Computed values

When Si on Ti's site at the I2 stacking fault on (0001) in Ti (P63/mmc) is calculated with DFT-r2SCAN (remark: this method probably overstates the magnetism), the magnetic moment of Si at the site nearest the fault plane is 0.00 Bohr magnetons.
When a substitutional silicon impurity at the titanium site in Ti2AlN (P63/mmc, No. 194) is calculated with DFT-r2SCAN, the local magnetic moment on Si is 0.0 Bohr magnetons, the V_rel is -4.6 Å^3 and the minimum Si-N distance is 1.97 angstrom.
When silicon interstitial migration in V2AlC (P63/mmc, No. 194) is calculated with DFT-r2SCAN, the μ(Si) at the transition state is 0.0 Bohr magnetons, the relaxation volume ΔV_rel at the transition state is 13.4 Å^3, the shortest Si-Al interatomic distance at the saddle point is 2.26 angstrom and the shortest Si-V interatomic distance at the saddle point is 2.46 angstrom.
We ran DFT-r2SCAN on silicon interstitial migration in Ti2N (P42/mnm, No. 136) and found that its μ(Si) at the transition state is 0.0 Bohr magnetons, its relaxation volume ΔV_rel at the transition state is 13.1 Å^3, its shortest Si-Ti interatomic distance at the saddle point is 2.21 angstrom and its shortest Si-N interatomic distance at the saddle point is 2.60 angstrom.
We ran DFT-r2SCAN on Si migration by the interstitial mechanism in Ti2AlC (P63/mmc) and found that its μ(Si) at the transition state is 0.0 Bohr magnetons, its relaxation volume ΔV_rel at the transition state is 7.9 Å^3, its shortest Si-Al interatomic distance at the saddle point is 2.32 angstrom and its shortest Si-Ti interatomic distance at the saddle point is 2.60 angstrom.